Relaxed structures from a DFT study of these cases:
- O on C's site with added H near the interface of nitrided SiO2 on the polar faces of 4H-SiC
- O on C's site near the interface of nitrided SiO2 on the polar faces of 4H-SiC

They can include metastable forms and reference structures, such as a clean host or a free molecule. Learned potentials proposed many of the starting structures, and made any amorphous part.

A periodic cell (C82H4N13O63Si122, charge +1), relaxed in r2SCAN:
284
Lattice="11.0972 0 0 -0.4268 11.089 0 -0.4669 -0.38 26.8402" pbc="T T T"
C 7.996 0.696 0.548
C 2.035 2.051 0.718
C 3.295 7.28 0.693
C 0.217 7.94 0.686
C 10.139 2.933 0.801
C 6.351 6.507 0.753
N 5.015 1.371 0.927
C 1.225 5.048 0.869
N 8.386 8.778 0.888
N 5.416 9.56 0.867
N 2.46 10.242 0.945
N 10.553 10.963 0.902
N 7.106 3.601 0.976
N 4.204 4.276 0.976
N 9.26 5.816 1.01
Si 7.115 10.001 1.248
Si 9.739 1.129 1.308
Si 6.692 1.896 1.349
Si 5.038 7.844 1.271
Si 2.003 8.543 1.328
Si 10.056 9.281 1.293
Si 1.586 0.317 1.358
Si 3.766 2.581 1.36
Si 0.773 3.322 1.428
Si 8.787 4.128 1.431
Si 5.852 4.769 1.435
Si 2.955 5.506 1.423
Si 8.059 7.068 1.4
Si 4.15 10.751 1.357
Si -0.149 6.241 1.465
C 9.697 1.127 3.22
C 6.722 1.852 3.244
C 5.006 7.763 3.194
C 2.003 8.488 3.23
C 10.137 9.23 3.213
C 7.143 10.02 3.183
C 4.154 10.726 3.25
C 1.589 0.369 3.254
C 3.723 2.583 3.263
C 0.756 3.323 3.301
C 8.843 4.081 3.304
C 5.866 4.819 3.305
C 2.893 5.553 3.296
C -0.11 6.277 3.321
C 7.992 7.049 3.28
Si 8.851 10.48 3.841
Si 6.293 0.134 3.865
Si 3.297 0.861 3.887
Si 0.314 1.594 3.89
Si 8.419 2.346 3.888
Si 5.435 3.081 3.897
Si 2.463 3.819 3.913
Si 10.558 4.551 3.925
Si 7.567 5.321 3.92
Si 4.594 6.054 3.9
Si 1.602 6.775 3.9
Si 9.701 7.53 3.903
Si 6.711 8.29 3.852
Si 3.724 8.995 3.85
Si 0.733 9.73 3.869
C 6.301 0.133 5.768
C 3.303 0.862 5.791
C 0.319 1.592 5.798
C 8.426 2.346 5.787
C 5.438 3.084 5.794
C 2.457 3.823 5.803
C 10.562 4.557 5.812
C 7.567 5.317 5.806
C 4.59 6.054 5.793
C 1.599 6.775 5.795
C 9.701 7.53 5.798
C 6.708 8.276 5.768
C 3.727 8.994 5.763
C 0.741 9.725 5.776
C 8.852 10.475 5.754
Si 1.601 0.351 6.406
Si 9.701 1.103 6.395
Si 6.721 1.855 6.406
Si 3.732 2.591 6.413
Si 0.749 3.323 6.418
Si 8.843 4.079 6.406
Si 5.86 4.816 6.417
Si 2.887 5.551 6.411
Si -0.117 6.294 6.408
Si 7.989 7.043 6.413
Si 5.008 7.774 6.405
Si 2.023 8.494 6.391
Si 10.129 9.253 6.407
Si 7.147 9.992 6.393
Si 4.173 10.723 6.372
C 1.621 0.324 8.334
C 9.703 1.104 8.28
C 6.717 1.862 8.303
C 3.728 2.59 8.305
C 0.748 3.318 8.312
C 8.835 4.089 8.285
C 5.851 4.814 8.312
C 2.886 5.548 8.298
C -0.119 6.305 8.293
C 7.99 7.043 8.313
C 5.006 7.769 8.307
C 2.026 8.487 8.3
C 10.132 9.263 8.311
C 7.152 9.992 8.294
C 4.191 10.723 8.269
Si 2.522 10.181 8.833
Si 7.993 0.629 8.931
Si 5.008 1.367 8.915
Si 2.038 2.052 8.925
Si 10.095 2.839 8.876
Si 7.136 3.593 8.934
Si 1.172 5.085 8.898
Si 9.275 5.807 8.932
Si 6.283 6.537 8.943
Si 3.307 7.258 8.948
Si 0.303 8.026 8.931
Si 8.427 8.768 8.939
Si 5.46 9.48 8.925
Si -0.115 -0.104 8.957
Si 4.149 4.315 8.952
O 2.878 9.928 10.534
C 10.066 2.855 10.73
C 7.949 0.645 10.832
C 4.957 1.344 10.816
C 2.018 2.023 10.806
C 7.125 3.6 10.833
C 1.164 5.107 10.766
C 9.277 5.822 10.84
C 6.277 6.537 10.843
C 0.309 8.072 10.842
C 8.43 8.779 10.838
C 5.476 9.463 10.837
C 10.887 -0.053 10.862
C 4.136 4.309 10.867
C 3.289 7.255 10.868
Si 0.705 3.344 11.189
Si 6.673 1.881 11.442
Si 7.988 7.056 11.447
Si 4.24 10.698 11.41
Si 9.634 1.184 11.456
Si 3.68 2.586 11.49
Si 8.851 4.086 11.453
Si 5.854 4.82 11.49
Si 2.844 5.528 11.506
Si -0.116 6.298 11.495
Si 5.002 7.741 11.502
Si 2.001 8.458 11.489
Si 10.11 9.306 11.492
Si 7.148 10.001 11.462
Si 1.323 0.53 11.744
H 1.506 10.288 11.793
C 0.696 3.352 12.917
C 6.642 1.904 13.307
C 7.983 7.081 13.312
C 7.087 10.028 13.346
C 4.061 10.721 13.289
C 9.677 1.21 13.36
C 3.655 2.632 13.394
C 8.872 4.079 13.374
C 5.883 4.846 13.404
C 2.809 5.524 13.44
C -0.142 6.296 13.443
C 4.957 7.737 13.422
C 1.959 8.531 13.361
C 10.097 9.345 13.399
C 1.484 0.518 13.671
Si 6.219 0.179 13.932
Si 8.358 2.388 13.947
Si 2.178 3.77 13.921
Si -0.408 4.441 13.922
Si 7.637 5.358 13.944
Si 3.669 8.994 13.933
Si 3.281 0.922 14.031
Si 0.279 1.922 14.02
Si 5.392 3.147 14.009
Si 9.657 7.615 13.975
Si 6.685 8.283 13.987
Si 8.776 10.585 13.964
Si 4.537 5.977 14.075
Si 1.552 6.754 14.096
Si 0.686 9.784 14.12
C 0.682 3.404 15.245
H 6.694 8.28 15.466
O 3.627 0.96 15.639
O 8.333 2.207 15.583
O 7.927 5.484 15.555
O 3.469 8.971 15.552
O 8.53 10.757 15.597
N 6.263 0.409 15.675
O 4.535 5.69 15.711
N 9.487 7.806 15.684
N 5.353 3.113 15.764
N 0.728 9.436 15.845
N 1.622 6.817 15.867
Si 7.882 0.759 16.206
Si 5.037 1.473 16.308
H 0.665 3.409 16.334
Si 2.13 8.453 16.319
Si 8.96 6.354 16.453
O 10.332 5.479 16.713
Si -0.636 8.795 16.725
Si 5 4.508 16.756
Si 0.596 6.273 17.192
O 6.119 5.184 17.721
O 0.025 7.703 17.738
O 7.857 0.863 17.781
O 3.906 3.939 17.849
O 8.196 6.813 17.768
O 2.605 8.421 17.837
O 9.747 9.715 17.84
O 4.89 1.521 17.919
Si 6.857 6.362 18.548
O 1.154 5.663 18.606
O 5.923 7.676 18.718
O 0.264 0.672 18.844
Si 3.985 2.595 18.773
O 2.503 1.997 18.973
Si 9.996 10.49 19.237
Si 7.593 0.388 19.298
Si 2.455 8.86 19.376
O 6.004 10.341 19.352
O 2.051 10.425 19.358
Si 1.71 0.748 19.58
O 8.983 -0.23 19.794
Si 5.514 8.838 19.775
O 7.432 5.81 19.943
Si 0.677 6.373 20.035
O 3.924 8.787 20.03
O 7.393 1.744 20.147
O 10.137 6.21 20.115
O 1.414 7.839 20.096
O 4.623 2.804 20.23
O -0.391 9.819 20.568
Si 8.802 5.519 20.76
O 8.921 3.891 20.871
O 1.421 0.861 21.182
O 6.214 8.44 21.168
Si 7.91 2.712 21.353
O 1.194 5.647 21.391
Si 5.126 2.614 21.753
Si 0.206 10.674 21.84
O 6.541 3.389 21.918
O 5.44 1.071 22.164
O 8.576 6.142 22.223
O 7.597 10.418 22.16
O 8.643 1.833 22.503
Si 6.606 9.202 22.523
O 10.524 0.049 22.785
O 3.977 3.113 22.757
O 1.258 9.898 22.8
Si 8.966 0.325 23.004
Si 1.297 5.775 22.997
O 5.316 9.81 23.275
O 2.358 6.911 23.441
Si 5.278 0.238 23.544
Si 7.732 6.607 23.499
O 7.343 8.162 23.47
O 1.828 4.366 23.555
O 6.398 5.702 23.665
O -0.094 6.128 23.73
O 3.715 0.221 23.872
Si 3.183 3.657 24.043
Si 2.036 10.348 24.158
O 8.614 0.006 24.571
O 4.595 7.312 24.711
O 6.133 0.875 24.789
O 4.2 4.675 24.784
Si 5.301 5.854 24.83
O 8.638 6.52 24.816
Si 2.996 7.515 24.789
O 2.573 9.049 24.932
O 1.508 0.119 25.132
O 2.652 2.528 25.076
Si 10.132 6.044 25.091
O -0.05 2.147 25.21
O 8.273 2.366 25.354
Si 7.6 0.866 25.511
O 9.996 4.462 25.464
Si 1.428 1.643 25.679
Si 9.741 2.905 25.819
O 2.526 6.692 26.119
O -0.282 7.137 26.12
O 6.141 5.845 26.207
H 0.8 4.672 26.619

A periodic cell (C82H4N13O63Si122, charge +2, net moment 1 μB), relaxed in r2SCAN:
284
Lattice="11.0972 0 0 -0.4268 11.089 0 -0.4669 -0.38 26.8402" pbc="T T T"
C 7.983 0.714 0.522
C 3.276 7.277 0.649
C 2.022 2.07 0.698
C 6.332 6.522 0.733
C 0.222 7.942 0.651
C 10.126 2.951 0.777
C 1.212 5.064 0.846
N 5.408 9.58 0.842
N 5.006 1.392 0.901
N 8.384 8.793 0.868
N 2.453 10.267 0.922
N 10.541 10.98 0.88
N 7.094 3.625 0.952
N 4.191 4.294 0.956
N 9.247 5.837 0.996
Si 7.111 10.024 1.219
Si 1.574 0.343 1.333
Si 9.72 1.15 1.279
Si 6.682 1.918 1.321
Si 3.754 2.598 1.335
Si 5.034 7.881 1.26
Si 1.998 8.587 1.312
Si 10.047 9.309 1.272
Si 4.145 10.779 1.331
Si 0.76 3.339 1.403
Si 8.775 4.144 1.412
Si 5.837 4.782 1.421
Si 2.94 5.507 1.412
Si 8.054 7.091 1.391
Si -0.159 6.248 1.451
C 1.578 0.388 3.224
C 9.682 1.141 3.186
C 6.715 1.873 3.213
C 3.715 2.605 3.235
C 4.994 7.776 3.169
C 2 8.499 3.196
C 10.131 9.24 3.187
C 7.138 10.031 3.152
C 4.151 10.745 3.22
C 0.746 3.349 3.272
C 8.833 4.098 3.285
C 5.856 4.836 3.289
C 2.883 5.57 3.28
C -0.119 6.296 3.303
C 7.978 7.064 3.267
Si 6.296 0.158 3.831
Si 0.291 1.624 3.848
Si 6.703 8.31 3.842
Si 3.718 9.019 3.832
Si 0.721 9.752 3.843
Si 8.839 10.499 3.822
Si 3.29 0.886 3.853
Si 8.408 2.365 3.871
Si 5.426 3.096 3.881
Si 2.453 3.835 3.899
Si 10.547 4.569 3.911
Si 7.556 5.334 3.911
Si 4.583 6.067 3.89
Si 1.592 6.789 3.888
Si 9.692 7.544 3.894
C 6.317 0.153 5.714
C 3.297 0.883 5.74
C 0.286 1.631 5.73
C 3.72 9.008 5.731
C 0.728 9.74 5.738
C 8.846 10.483 5.736
C 8.418 2.36 5.77
C 5.434 3.097 5.777
C 2.45 3.841 5.789
C 10.552 4.58 5.797
C 7.558 5.329 5.795
C 4.581 6.068 5.782
C 1.59 6.794 5.782
C 9.689 7.542 5.784
C 6.696 8.288 5.756
Si 1.565 0.4 6.31
Si 4.193 10.746 6.3
Si 9.694 1.117 6.377
Si 6.716 1.865 6.396
Si 3.73 2.601 6.396
Si 0.738 3.342 6.398
Si 8.838 4.09 6.401
Si 5.853 4.826 6.414
Si 2.879 5.568 6.411
Si -0.124 6.311 6.408
Si 7.979 7.051 6.41
Si 4.996 7.786 6.401
Si 2.014 8.514 6.377
Si 10.123 9.26 6.398
Si 7.137 10.003 6.384
C 4.226 10.748 8.144
C 1.551 0.401 8.162
C 9.698 1.103 8.268
C 6.713 1.864 8.298
C 3.73 2.597 8.289
C 0.739 3.337 8.291
C 8.83 4.093 8.278
C 5.844 4.822 8.308
C 2.876 5.575 8.3
C -0.123 6.323 8.294
C 7.979 7.048 8.308
C 4.989 7.782 8.304
C 2.017 8.535 8.296
C 10.126 9.262 8.305
C 7.132 9.996 8.291
Si 2.486 10.316 8.609
Si -0.096 -0.106 8.915
Si 7.992 0.628 8.927
Si 5.002 1.35 8.908
Si 2.031 2.061 8.878
Si 10.095 2.838 8.866
Si 7.131 3.592 8.932
Si 4.14 4.327 8.949
Si 1.164 5.093 8.897
Si 9.271 5.81 8.934
Si 6.268 6.547 8.944
Si 8.412 8.772 8.938
Si 5.412 9.505 8.909
Si 3.284 7.301 8.959
Si 0.308 8.041 8.955
H 2.699 10.787 9.93
C 10.082 2.82 10.719
C 7.989 0.619 10.831
C 4.951 1.314 10.837
C 2.048 1.985 10.768
C 7.121 3.58 10.831
C 1.16 5.08 10.764
C 9.266 5.797 10.84
C 6.258 6.542 10.845
C 8.393 8.775 10.839
C 5.339 9.49 10.843
C -0.068 -0.126 10.853
C 4.131 4.32 10.865
C 3.248 7.309 10.888
C 0.294 8.032 10.884
Si 0.726 3.299 11.172
Si 8.856 4.05 11.448
Si 9.711 1.133 11.452
Si 6.691 1.85 11.457
Si 3.693 2.584 11.486
Si 5.854 4.811 11.492
Si 2.827 5.53 11.518
Si -0.126 6.254 11.514
Si 7.977 7.038 11.453
Si 4.971 7.742 11.519
Si 10.099 9.267 11.507
Si 7.095 9.999 11.47
O 2.336 10.156 11.559
Si 4.151 10.72 11.586
Si 1.535 0.396 11.665
Si 1.942 8.419 11.653
C 0.728 3.296 12.898
C 9.717 1.155 13.348
C 6.673 1.866 13.325
C 7.989 7.044 13.316
C 3.68 2.589 13.396
C 8.89 4.034 13.363
C 5.895 4.816 13.402
C 4.96 7.709 13.439
C 10.106 9.295 13.417
C 7.098 9.996 13.357
C 4.139 10.694 13.439
C 2.815 5.482 13.454
C -0.137 6.231 13.466
C 1.949 8.421 13.489
C 1.564 0.412 13.598
Si 8.396 2.345 13.942
Si 2.202 3.717 13.918
Si -0.389 4.367 13.918
Si 7.652 5.315 13.943
Si 6.264 0.151 14.005
Si 0.33 1.837 13.966
Si 5.418 3.116 14.018
Si 9.664 7.561 13.992
Si 6.695 8.248 13.997
Si 3.681 8.948 14.013
Si 8.794 10.539 13.971
Si 3.327 0.884 14.085
Si 4.546 5.942 14.08
Si 1.55 6.68 14.165
Si 0.696 9.711 14.162
C 0.713 3.306 15.225
H 6.706 8.249 15.477
O 8.396 2.183 15.579
O 7.94 5.431 15.554
O 3.483 8.907 15.628
O 8.553 10.73 15.601
N 6.313 0.41 15.734
O 3.644 0.971 15.695
O 4.55 5.673 15.714
N 9.495 7.749 15.698
N 5.382 3.101 15.773
N 1.619 6.748 15.924
N 0.724 9.392 15.89
Si 7.938 0.753 16.235
Si 5.074 1.47 16.346
H 0.693 3.292 16.313
Si 2.123 8.392 16.365
Si 8.971 6.291 16.464
O 10.339 5.411 16.73
Si 5.007 4.493 16.763
Si 10.45 8.742 16.758
Si 0.588 6.215 17.235
O 6.115 5.165 17.742
O 7.936 0.873 17.808
O 3.896 3.923 17.836
O 8.211 6.755 17.777
O 0.006 7.647 17.772
O 2.584 8.366 17.884
O 9.718 9.661 17.864
O 4.934 1.533 17.956
O 1.151 5.62 18.648
Si 6.862 6.344 18.558
O 5.947 7.674 18.704
O 0.292 0.614 18.819
Si 3.991 2.596 18.782
O 2.521 1.966 18.977
Si 10.003 10.458 19.242
Si 7.623 0.388 19.314
O 6.035 10.337 19.345
Si 2.472 8.83 19.415
O 2.08 10.397 19.397
Si 1.725 0.717 19.578
O 9.011 -0.222 19.83
Si 5.54 8.833 19.765
O 7.425 5.814 19.968
O 3.954 8.767 20.041
O 10.139 6.215 20.143
Si 0.679 6.355 20.059
O 1.434 7.81 20.145
O 7.397 1.74 20.164
O 4.616 2.847 20.238
O -0.381 9.784 20.57
Si 8.8 5.524 20.775
O 8.922 3.899 20.89
O 1.406 0.849 21.176
O 6.246 8.434 21.157
Si 7.917 2.713 21.364
O 1.194 5.604 21.405
Si 5.123 2.628 21.753
Si 0.204 10.655 21.832
O 6.546 3.382 21.939
O 5.406 1.074 22.145
O 8.582 6.154 22.241
O 7.572 10.439 22.172
O 8.663 1.839 22.512
Si 6.596 9.209 22.513
O 10.523 0.021 22.783
O 3.981 3.136 22.766
O 1.261 9.889 22.799
Si 8.972 0.326 23
Si 1.302 5.77 22.998
O 5.285 9.804 23.245
O 2.365 6.915 23.426
Si 5.263 0.237 23.52
Si 7.731 6.633 23.501
O 7.326 8.182 23.483
O 1.826 4.379 23.602
O 6.403 5.716 23.669
O -0.086 6.151 23.729
O 3.708 0.222 23.886
Si 3.19 3.664 24.053
Si 2.023 10.356 24.154
O 8.63 0.017 24.575
O 4.588 7.321 24.728
O 6.133 0.872 24.759
O 4.204 4.685 24.803
Si 5.301 5.862 24.822
O 8.64 6.56 24.825
Si 2.993 7.535 24.761
O 2.549 9.053 24.944
O 1.49 0.127 25.125
O 2.662 2.528 25.08
Si 10.127 6.056 25.07
O -0.055 2.171 25.19
O 8.259 2.384 25.335
Si 7.594 0.878 25.482
O 9.983 4.482 25.454
Si 1.419 1.655 25.658
Si 9.729 2.919 25.792
O 2.521 6.695 26.11
O -0.268 7.168 26.104
O 6.144 5.875 26.205
H 0.792 4.689 26.595

A periodic cell (C82H4N13O63Si122, charge +2, net moment 1 μB), relaxed in r2SCAN:
284
Lattice="11.0972 0 0 -0.4268 11.089 0 -0.4669 -0.38 26.8402" pbc="T T T"
C 7.996 0.701 0.538
C 2.034 2.055 0.71
C 6.34 6.506 0.739
C 3.285 7.265 0.659
C 0.229 7.927 0.661
C 10.137 2.937 0.791
N 5.015 1.375 0.92
C 1.221 5.044 0.86
N 8.393 8.782 0.884
N 5.417 9.567 0.86
N 2.463 10.252 0.939
N 10.554 10.967 0.897
N 7.103 3.605 0.967
N 4.2 4.274 0.969
N 9.255 5.82 1.004
Si 7.119 10.013 1.236
Si 9.735 1.137 1.296
Si 6.692 1.899 1.34
Si 5.042 7.865 1.27
Si 2.007 8.57 1.326
Si 10.059 9.294 1.286
Si 1.586 0.328 1.35
Si 3.764 2.579 1.353
Si 0.77 3.319 1.421
Si 8.784 4.128 1.423
Si 5.847 4.765 1.429
Si 2.95 5.492 1.419
Si 8.062 7.076 1.397
Si 4.153 10.764 1.351
Si -0.151 6.231 1.458
C 1.592 0.371 3.246
C 9.7 1.128 3.209
C 6.723 1.854 3.235
C 5.002 7.764 3.181
C 2.009 8.486 3.214
C 10.143 9.228 3.202
C 7.144 10.022 3.172
C 4.157 10.73 3.243
C 3.723 2.584 3.255
C 0.756 3.324 3.293
C 8.842 4.083 3.294
C 5.865 4.821 3.297
C 2.892 5.553 3.287
C -0.11 6.278 3.311
C 7.987 7.05 3.273
Si 6.713 8.296 3.85
Si 8.85 10.487 3.834
Si 6.295 0.14 3.862
Si 3.298 0.866 3.886
Si 0.314 1.597 3.886
Si 8.419 2.35 3.883
Si 5.434 3.082 3.894
Si 2.462 3.818 3.91
Si 10.557 4.55 3.92
Si 7.565 5.32 3.916
Si 4.591 6.053 3.896
Si 1.601 6.773 3.895
Si 9.702 7.53 3.9
Si 3.727 9.006 3.852
Si 0.734 9.739 3.866
C 8.854 10.474 5.743
C 6.303 0.135 5.76
C 3.305 0.863 5.785
C 0.321 1.592 5.79
C 8.428 2.346 5.778
C 5.44 3.085 5.787
C 2.458 3.824 5.797
C 10.563 4.558 5.804
C 7.567 5.317 5.798
C 4.59 6.056 5.785
C 1.599 6.777 5.786
C 9.7 7.53 5.789
C 6.707 8.277 5.76
C 3.728 8.996 5.756
C 0.743 9.724 5.768
Si 1.604 0.353 6.406
Si 9.704 1.104 6.392
Si 6.723 1.856 6.404
Si 3.735 2.592 6.412
Si 0.752 3.323 6.416
Si 8.845 4.079 6.404
Si 5.862 4.815 6.416
Si 2.889 5.551 6.409
Si -0.115 6.293 6.406
Si 7.99 7.041 6.412
Si 5.009 7.772 6.405
Si 2.025 8.493 6.393
Si 10.13 9.252 6.405
Si 7.149 9.992 6.391
Si 4.176 10.725 6.372
C 1.623 0.324 8.328
C 9.704 1.104 8.273
C 6.718 1.863 8.296
C 3.729 2.592 8.3
C 0.749 3.319 8.305
C 8.835 4.091 8.278
C 5.851 4.816 8.306
C 2.887 5.55 8.292
C -0.119 6.306 8.286
C 7.99 7.044 8.306
C 5.006 7.77 8.302
C 2.028 8.488 8.294
C 10.134 9.264 8.305
C 7.154 9.993 8.287
C 4.194 10.725 8.263
Si 2.525 10.183 8.834
Si 7.994 0.63 8.93
Si 5.01 1.368 8.915
Si 2.04 2.053 8.924
Si 10.097 2.84 8.874
Si 7.138 3.594 8.933
Si 1.174 5.085 8.896
Si 9.278 5.807 8.931
Si 6.284 6.537 8.942
Si 3.308 7.258 8.949
Si 0.305 8.026 8.931
Si 8.429 8.768 8.938
Si 5.462 9.48 8.925
Si -0.113 -0.103 8.957
Si 4.15 4.316 8.952
O 2.881 9.935 10.527
C 10.067 2.856 10.725
C 7.95 0.647 10.827
C 4.959 1.346 10.811
C 2.02 2.022 10.802
C 7.127 3.602 10.828
C 1.165 5.109 10.761
C 9.279 5.823 10.835
C 6.278 6.538 10.838
C 0.309 8.073 10.837
C 8.431 8.78 10.832
C 5.477 9.465 10.832
C 10.888 -0.052 10.857
C 4.137 4.31 10.862
C 3.289 7.258 10.865
Si 0.706 3.346 11.188
Si 6.674 1.883 11.442
Si 7.989 7.058 11.447
Si 4.242 10.701 11.41
Si 9.635 1.186 11.455
Si 3.682 2.587 11.49
Si 8.852 4.087 11.453
Si 5.855 4.821 11.49
Si 2.845 5.53 11.507
Si -0.115 6.299 11.496
Si 5.003 7.743 11.502
Si 1.999 8.46 11.492
Si 10.11 9.308 11.492
Si 7.149 10.002 11.462
Si 1.325 0.529 11.744
H 1.502 10.282 11.787
C 0.698 3.352 12.914
C 6.644 1.905 13.304
C 7.985 7.082 13.308
C 7.09 10.029 13.342
C 4.064 10.722 13.286
C 9.679 1.211 13.356
C 3.658 2.633 13.39
C 8.875 4.08 13.37
C 5.885 4.847 13.4
C 2.811 5.524 13.437
C -0.14 6.296 13.439
C 4.959 7.739 13.419
C 1.961 8.531 13.36
C 10.099 9.345 13.395
C 1.486 0.517 13.666
Si 6.221 0.181 13.933
Si 8.36 2.389 13.946
Si 2.18 3.771 13.921
Si -0.406 4.441 13.922
Si 7.639 5.359 13.942
Si 3.671 8.995 13.932
Si 3.283 0.923 14.03
Si 0.281 1.922 14.018
Si 5.394 3.148 14.009
Si 9.659 7.616 13.974
Si 6.687 8.285 13.986
Si 8.778 10.586 13.963
Si 4.538 5.978 14.075
Si 1.555 6.756 14.096
Si 0.687 9.784 14.121
C 0.684 3.404 15.242
H 6.696 8.282 15.465
O 3.469 8.975 15.549
O 3.631 0.962 15.636
O 8.336 2.208 15.58
O 7.929 5.485 15.551
O 8.532 10.759 15.594
N 6.266 0.411 15.673
O 4.539 5.691 15.709
N 9.487 7.806 15.681
N 5.356 3.115 15.762
N 0.728 9.436 15.842
N 1.626 6.819 15.863
Si 7.886 0.761 16.206
Si 5.04 1.474 16.308
H 0.667 3.408 16.331
Si 2.131 8.456 16.319
Si 8.964 6.352 16.451
O 10.338 5.478 16.7
Si -0.636 8.795 16.725
Si 5.003 4.51 16.757
Si 0.6 6.272 17.186
O 6.123 5.185 17.721
O 0.027 7.702 17.734
O 7.861 0.865 17.78
O 3.908 3.941 17.846
O 8.205 6.806 17.77
O 2.607 8.427 17.835
O 9.743 9.712 17.838
O 4.893 1.524 17.919
Si 6.863 6.363 18.548
O 1.158 5.662 18.599
O 5.933 7.679 18.712
O 0.273 0.665 18.838
Si 3.988 2.599 18.771
O 2.507 1.999 18.978
Si 9.999 10.489 19.233
Si 7.598 0.39 19.298
Si 2.463 8.861 19.377
O 6.01 10.343 19.355
O 2.062 10.426 19.368
Si 1.716 0.747 19.579
O 8.99 -0.223 19.797
Si 5.521 8.839 19.77
O 7.436 5.816 19.948
Si 0.683 6.374 20.025
O 3.932 8.782 20.029
O 7.397 1.746 20.148
O 10.145 6.213 20.115
O 1.422 7.838 20.095
O 4.629 2.814 20.227
O -0.389 9.813 20.564
Si 8.809 5.523 20.757
O 8.928 3.897 20.875
O 1.419 0.861 21.182
O 6.22 8.438 21.166
Si 7.919 2.714 21.351
O 1.205 5.64 21.38
Si 5.133 2.615 21.746
Si 0.207 10.669 21.832
O 6.55 3.385 21.925
O 5.433 1.068 22.156
O 8.589 6.148 22.226
O 7.591 10.426 22.162
O 8.657 1.837 22.502
Si 6.605 9.206 22.516
O 10.529 0.036 22.786
O 3.99 3.118 22.759
O 1.262 9.894 22.797
Si 8.973 0.326 22.996
Si 1.311 5.772 22.979
O 5.311 9.807 23.273
O 2.373 6.909 23.429
Si 5.276 0.237 23.534
Si 7.743 6.622 23.493
O 7.342 8.171 23.473
O 1.836 4.37 23.559
O 6.413 5.709 23.67
O -0.074 6.138 23.725
O 3.717 0.218 23.881
Si 3.192 3.658 24.039
Si 2.032 10.351 24.151
O 8.625 0.015 24.569
O 4.596 7.314 24.732
O 6.133 0.877 24.781
O 4.204 4.681 24.79
Si 5.307 5.854 24.821
O 8.653 6.543 24.816
Si 3.001 7.527 24.766
O 2.558 9.047 24.939
O 1.505 0.121 25.131
O 2.658 2.533 25.077
Si 10.141 6.045 25.069
O -0.048 2.157 25.203
O 8.27 2.378 25.349
Si 7.6 0.873 25.493
O 10 4.472 25.463
Si 1.43 1.647 25.666
Si 9.741 2.91 25.805
O 2.528 6.691 26.116
O -0.261 7.154 26.11
O 6.145 5.856 26.209
H 0.798 4.662 26.609
